Simulation summary

Crystal & Space group & Theory & Result & experiment \\
\hline
cubic Al1 Co14 Fe8 Zr6 & Fm-3m & r²SCAN & volume per atom 13.6 Å^3/atom & - \\
rhombohedral Br2 La2 Te1 & R-3m & r2SCAN+rVV10 & ρ 5.49 g/cm³; energy relative to competing phases 37 meV atom⁻¹; cohesive energy (E_coh) 4.73 eV per atom; density of states at the Fermi level 0.45 per eV per atom & - \\
sphalerite zinc selenide & - & HSE & E_f -0.88 eV per atom & formation enthalpy -0.8447 eV/atom (298 K) \\
orthorhombic Cr1 Mn1 O4 Zn1 & C2221 & r²SCAN & E_f -2.12 eV per atom & - \\
orthorhombic O4 Se3 Sm4 & Amm2 & GGA-PBE & E_f -2.77 eV per atom & - \\
monoclinic Co2 O5 Rb3 & P21/m & r2SCAN+U & E_f -1.38 eV per atom & - \\
orthorhombic P2 Ti1 W1 & Imm2 & GGA-PBE & volume per atom 14.8 Å^3/atom & - \\
CaBe4CN2 & P4/mmm & r2SCAN+rVV10 & E_f -0.91 eV per atom & - \\
trigonal Ag2 H9 Sr3 & P-3m1 & GGA-PBEsol & ρ 4.80 g/cm³; density of states at the Fermi level 0.21 per eV per atom & - \\
monoclinic F1 Li4 N1 & C2/c & r²SCAN & magnetic moment 0.00 μ_B/atom & - \\
kesterite copper zinc silicon sulfide & - & HSE & E_f -0.70 eV per atom & - \\
cubic Ir2 Li1 Ta1 & Fm-3m & r²SCAN & E_f -0.68 eV per atom & - \\
monoclinic F4 O2 Ra3 & P21/c & r2SCAN+rVV10 & volume per atom 20.3 Å^3/atom & - \\
orthorhombic CmIrAl & Pnma & r²SCAN & largest local moment 6.78 μB; magnetisation μ_0M 0.00 T; absolute DOS spin polarization at E_F 0.0 %; magnetic energy difference ΔE = E_other − E_FM (lowest-energy other order) -10 meV per magnetic atom & - \\
tetragonal Hf1 Mo1 Ti1 & P4122 & GGA-PBE & modulus of elasticity in shear 29 GPa; elastic modulus (E) 80 GPa & - \\
RbKPtC2 & P-3m1 & r²SCAN & ρ 4.55 g/cm³; energy relative to competing phases 6 meV atom⁻¹; cohesive energy (E_coh) 4.67 eV per atom & - \\